Simulation summary

Compound; Space group; expt.; Functional; Energy above the convex hull [meV/atom]; Cohesive energy per atom [eV/atom]; ρ [g cm⁻³]
LaGaO3; Imma; LaGaO3 (perovskite, Pnma): density 7.208 g/cm³ (from unit-cell volume); r2SCAN meta-GGA; 0.0; 6.02; 7.23
orthorhombic AgB3O5; Pna21; -; r2SCAN meta-GGA; 7; 6.14; 4.39
orthorhombic AsPS3; Ima2; -; r2SCAN+rVV10; 103; 3.29; 2.47
tetragonal CaTi4O9; P4/n; -; r2SCAN meta-GGA; 114; 6.57; 3.66